YLuPAsO8 [I-4m2] | PBEsol | formation energy: -2.76 eV atom⁻¹
Y2BiO2 [I4/mmm] | rMS-RPBEl | atomic volume: 20.6 Å³/atom
SrCaBr2 [R-3m] | PET-MAD-S 1.6 (machine-learned potential) | elastic stiffness constant C44: 8.85 GPa | ν_VRH: 0.303 | speed of sound (longitudinal, polycrystalline): 2.904 km s⁻¹ | isotropic aggregate V_S: 1.544 km s⁻¹ | θ_D from elastic constants: 149.5 K
kesterite copper zinc tin selenide, +0.5% (100) biaxial strain | PBEsol | calculated bandgap: 0.00 eV; vs measured: unstrained Cu2ZnSnSe4 (tetragonal, I-4): band gap 1.0 eV
Lu2AsBi [R-3m], lattice fixed to that of La2AsBi | r2SCAN (remark: doubtful) | lowest ω_opt(Γ) (< 0 if imaginary): 39.56 cm^-1
TiCu2Ga [P4/mmm] | r2SCAN | N(E) within ~0.2 eV of E_F: 0.923 states/eV per atom | mean Fermi velocity ⟨v_F⟩: 3.395 10⁵ m/s | unscreened plasma energy averaged over polarisation directions: 5.110 eV | unscreened plasma energy in the basal plane: 4.361 eV | unscreened plasma frequency along c: 6.348 eV | ρ_0λ averaged over transport directions: 7.519 10⁻¹⁶ Ω m²
CsK2Ag2H5 [C2/m] | HSE06 (remark: doubtful) | calculated lowest direct band-gap energy E_dir: 1.471 eV
In2BiSbS6 [Pmn21] | MACE-MPA-0 (machine-learned potential) | isotropic aggregate V_S: 1.434 km s⁻¹ | θ_D from elastic constants: 160.8 K
YPtSn [P63mc] | PBEsol | atomic volume: 21.5 Å³/atom
Cd5SnS4Se2 [P-3m1] | PET-OMAD-S (machine-learned potential) | atomic volume: 21.2 Å³/atom
Be2Cd3Se5 [R3m] | r2SCAN | CBM effective mass: 0.15 mₑ
NaYIn2Br6 [R3], applied [0001]–[11-20] shear of +3.6% | HISS | calculated bandgap: 4.53 eV